disilicon dinitride oxide (Cmc21, #36), Cr_Si, spin state with total moment 3 μB for defect charge -1 and 4 μB for defect charge -2 | DD-r2SCAN | transition level ε(2-/-) measured from the VBM 5.86 eV | transition level ε(2-/-) measured down from the CBM 2.18 eV
gallium(III) nitride, nearest-neighbor O_N–H_i pair, net spin moment: 1 μB for charge +1, 0 μB for charge 0, metastable defect configuration for charge 0 | HISS (remark: one charge is never the lowest (negative U); the pair isn't bound at some charges; this method missed its lab check) | transition level ε(0/+) measured from the VBM 3.45 eV | transition level ε(0/+) measured down from the CBM 0.61 eV
elemental silicon, nearest-neighbor Sb_Si–Te_Si pair, spin state with total moment 1 μB for defect charge +2 and 0 μB for defect charge +1 | DD-r2SCAN (remark: it has rearranged away from the named sites; the pair isn't bound at some charges) | transition level ε(+/2+) measured from the VBM 0.28 eV | transition level ε(+/2+) measured down from the CBM 0.87 eV
cubic strontium titanium oxide, Li_Ti | DD-RSH-CAM | transition level ε(0/+) measured from the VBM 1.33 eV | transition level ε(0/+) measured down from the CBM 2.94 eV
InAl3P4 (P-43m, #215), Ta_In, ordered alloy | DD-RSH-CAM (remark: spin-orbit coupling matters here, and is left out; less sure for a partly filled d or f shell) | transition level ε(+/2+) measured from the VBM 0.70 eV | transition level ε(+/2+) measured down from the CBM 1.85 eV | transition level ε(0/+) measured from the VBM 1.30 eV | transition level ε(0/+) measured down from the CBM 1.25 eV
β-trisilicon tetranitride (P63/m, #176), nearest-neighbor O_N–O_i pair, nitrogen site having 3 silicon neighbours, mean distance 1.74 Å, excess of spin-up over spin-down worth 1 μB at charge -2 and 0 μB at charge -3 | DD-r2SCAN (remark: one charge is never the lowest (negative U)) | transition level ε(3-/2-) measured from the VBM 5.35 eV | transition level ε(3-/2-) measured down from the CBM 1.60 eV
m-hafnium dioxide, nearest-neighbor C_O–Sn_Hf pair, 3-fold Hf-coordinated O site, mean distance 2.08 Å, total magnetic moment 2 μB for q = 0 and 1 μB for q = -1, metastable configuration for q = -1 | DFT-r2SCAN (remark: one charge is never the lowest (negative U); the spin is unsure; this method missed its lab check) | transition level ε(-/0) measured from the VBM 2.39 eV | transition level ε(-/0) measured down from the CBM 2.19 eV
zircon-type hafnium orthosilicate, Pd_i | DFT-HSE06 (remark: a lower state may be missing; less sure for a partly filled d or f shell; the host's gap may be too narrow; this method missed its lab check) | transition level ε(0/+) measured from the VBM 3.55 eV | transition level ε(0/+) measured down from the CBM 3.69 eV | transition level ε(2-/0) measured from the VBM 5.68 eV | transition level ε(2-/0) measured down from the CBM 1.56 eV
F on S's site in free-standing monolayer GeS (puckered) | r2SCAN+rVV10 (remark: the same atoms are lower as another defect; such values missed their lab check) | transition level ε(-/0) measured from the VBM 1.28 eV | transition level ε(-/0) measured down from the CBM 0.70 eV | vacuum-referenced (0/-1) charge transition level -4.05 eV
monoclinic zirconium oxide (P21/c, #14), nearest-neighbor N_O–N_O pair, ground-state structure at each charge state q | DFT-r2SCAN (remark: not checked against measurements) | transition level ε(3+/4+) measured from the VBM 0.85 eV | dε(+4/+3)/dP, referenced to the VBM -19 meV/GPa | pressure coefficient of the energy separation from the (+4/+3) level up to the CBM 19 meV/GPa
α-quartz germanium oxide, nearest-neighbor N_O–Y_Ge pair, ground-state structure at each charge state q | DD-r2SCAN (remark: the pair may not be bound; its two charges lie on unlike sites or axes; not checked against measurements) | transition level ε(-/0) measured from the VBM 4.98 eV | dε(0/-1)/dP, referenced to the VBM 13 meV/GPa | pressure coefficient of the energy separation from the (0/-1) level up to the CBM 34 meV/GPa
4H-carborundum, nearest-neighbor Al_Si–Al_Si pair, ground-state structure at each charge state q | DFT-r2SCAN (remark: the pair may not be bound; its two charges lie on unlike sites or axes; not checked against measurements) | transition level ε(2-/-) measured from the VBM 0.66 eV | dε(-1/-2)/dP, referenced to the VBM 2 meV/GPa | pressure coefficient of the energy separation from the (-1/-2) level up to the CBM 0 meV/GPa
AlSb (F-43m), Gd on Al's site | DD-RSH-CAM (remark: spin-orbit coupling matters here, and is left out; a charge may not be stable; 4f levels left out) | transition level ε(0/2+) measured from the VBM 0.16 eV | transition level ε(0/2+) measured down from the CBM 1.63 eV | transition level ε(-/0) measured from the VBM 1.76 eV | transition level ε(-/0) measured down from the CBM 0.04 eV
interstitial Ni in amorphous La2O3, averaged over the lowest-energy site in each cell | DFT-r2SCAN (remark: not checked against measurements; a learned potential made the glass; charge or spin leaves the guest in some cells) | transition level ε(0/+) measured from the VBM 2.48 eV
interstitial Rh in amorphous Al3O3N, averaged over the lowest-energy site in each cell | DD-PBE0 on r2SCAN geometries (remark: not checked against measurements; a learned potential made the glass; an electronic state is unsure) | transition level ε(2+/3+) measured from the VBM 1.49 eV
cadmium(II) telluride, Cu_Cd, ground-state structure at each charge state q | DD-r2SCAN (remark: not checked against measurements) | transition level ε(-/0) measured from the VBM 0.39 eV | dε(0/-1)/dP, referenced to the VBM -12 meV/GPa | pressure coefficient of the energy separation from the (0/-1) level up to the CBM 96 meV/GPa [expt.: CdTe (F-43m): defect level above the valence band = 147 meV (for Cu, acceptor, substitutional, photoluminescence)]
gallium(III) arsenide, nearest-neighbor As_Ga–C_As pair, ground-state structure at each charge state q | DFT-HSE06 | transition level ε(0/+) measured from the VBM 0.71 eV | dε(+1/0)/dP, referenced to the VBM 22 meV/GPa | pressure coefficient of the energy separation from the (+1/0) level up to the CBM 95 meV/GPa
NO on S's site in free-standing monolayer 1T-SnS2 | dielectric-dependent range-separated hybrid r2SCAN (remark: the same atoms are lower as another defect; such values missed their lab check) | transition level ε(0/+) measured from the VBM 1.08 eV | transition level ε(0/+) measured down from the CBM 2.50 eV | vacuum-referenced (+1/0) charge transition level -6.95 eV
hafnium zirconate (Pc, #7), nearest-neighbor Sc_Hf–W_Hf pair, ordered phase of the alloy, minimum-energy defect configuration at each q | DFT-HSE06 (remark: not checked against measurements) | transition level ε(-/0) measured from the VBM 3.66 eV | dε(0/-1)/dP, referenced to the VBM 13 meV/GPa | pressure coefficient of the energy separation from the (0/-1) level up to the CBM -2 meV/GPa
indium(III) phosphide, nearest-neighbor N_P–V_P pair, ground-state structure at each charge state q | DFT-HSE06 | transition level ε(+/3+) measured from the VBM 0.27 eV
rhombohedral barium titanium oxide, Bi_Ti | DFT-HSE06 (remark: spin-orbit coupling matters here, and is left out; the host's gap is unsure; this method missed its lab check) | transition level ε(-/+) measured from the VBM 2.11 eV | transition level ε(-/+) measured down from the CBM 2.05 eV
beta-gallia (C2/m, #12), nearest-neighbor Zn_Ga–Zr_Ga pair, ground-state structure at each charge state q | DFT-HSE06 (remark: its two charges lie on unlike sites or axes; not checked against measurements) | transition level ε(0/+) measured from the VBM 0.61 eV | dε(+1/0)/dP, referenced to the VBM 0 meV/GPa | pressure coefficient of the energy separation from the (+1/0) level up to the CBM 47 meV/GPa
ferroelectric lithium metatantalate, Rh_Li | G₀W₀@r2SCAN + r2SCAN relaxation energies (remark: less sure for a partly filled d or f shell; the host's gap is unsure; a doubtful quasiparticle; not converged with the cell's size; not checked against measurements) | transition level ε(2+/3+) measured from the VBM 1.56 eV
normal spinel magnesium aluminum oxide, Au_Mg | G₀W₀@r2SCAN + r2SCAN relaxation energies (remark: spin-orbit coupling matters here, and is left out; less sure for a partly filled d or f shell; the host's gap may be too narrow; not converged with the cell's size; not checked against measurements) | transition level ε(0/+) measured from the VBM 2.46 eV | transition level ε(-/0) measured from the VBM 4.08 eV
zinc(II) oxide, substitutional vanadium impurity at the zinc site, ground-state structure at each charge state q | DFT-HSE06 (remark: not checked against measurements) | transition level ε(2+/3+) measured from the VBM 0.73 eV | dε(+3/+2)/dP, referenced to the VBM -55 meV/GPa | pressure coefficient of the energy separation from the (+3/+2) level up to the CBM 71 meV/GPa
zircon-type ZrSiO4, nearest-neighbor Al_Si–P_Si pair, ground-state structure at each charge state q | DFT-r2SCAN (remark: the pair may not be bound; not checked against measurements) | transition level ε(2-/0) measured from the VBM 4.99 eV | dε(0/-2)/dP, referenced to the VBM 26 meV/GPa | pressure coefficient of the energy separation from the (0/-2) level up to the CBM 2 meV/GPa
zinc-blende GaP (F-43m), Se on P's site | DD-RSH-CAM (remark: a less sure level; may be too deep; this method missed its lab check) | transition level ε(0/+) measured from the VBM 2.20 eV | transition level ε(0/+) measured down from the CBM 0.12 eV [expt.: GaP (F-43m): defect level below the conduction band = 102.6 meV (for Se, donor); GaP (zincblende, F-43m): defect level below the conduction band = 102.7 meV (for Se, donor)]
zinc-blende GaSb (F-43m), Zn on Ga's site next to a vacancy of Sb, in its lowest form at each charge | DFT-r2SCAN (remark: one charge would lose its carrier to a band; not checked against measurements) | transition level ε(0/2+) measured from the VBM -0.15 eV | dε(+2/0)/dP, referenced to the VBM -133 meV/GPa | pressure coefficient of the energy separation from the (+2/0) level up to the CBM 274 meV/GPa
wurtzite BeO (P63mc), Se on O's site | r2SCAN with HSE06 band edges (remark: an unsure finite-size correction; a charge may not be stable; the host's gap may be too narrow) | transition level ε(3+/4+) measured from the VBM 0.81 eV | transition level ε(3+/4+) measured down from the CBM 8.75 eV | transition level ε(2+/3+) measured from the VBM 0.98 eV | transition level ε(2+/3+) measured down from the CBM 8.59 eV
YAG (yttrium aluminum garnet) (Ia-3d, #230), Li_Y | DD-RSH-CAM (remark: the host's gap may be too wide) | transition level ε(0/+) measured from the VBM 1.88 eV | transition level ε(0/+) measured down from the CBM 6.20 eV | transition level ε(-/0) measured from the VBM 2.67 eV | transition level ε(-/0) measured down from the CBM 5.41 eV | transition level ε(2-/-) measured from the VBM 3.03 eV | transition level ε(2-/-) measured down from the CBM 5.05 eV
anatase titania (I41/amd, #141), Ni_Ti, spin state with total moment 1 μB for defect charge -1 and 2 μB for defect charge -2 | DFT-r2SCAN (remark: this method missed its lab check) | transition level ε(2-/-) measured from the VBM 1.29 eV | transition level ε(2-/-) measured down from the CBM 1.23 eV
K adatom on free-standing penta-PdSe2 monolayer | r2SCAN+rVV10 (remark: such values missed their lab check) | transition level ε(0/+) measured from the VBM 0.98 eV | transition level ε(0/+) measured down from the CBM 0.63 eV | vacuum-referenced (+1/0) charge transition level -4.63 eV | transition level ε(-/0) measured from the VBM 1.77 eV | transition level ε(-/0) measured down from the CBM -0.15 eV | vacuum-referenced (0/-1) charge transition level -3.85 eV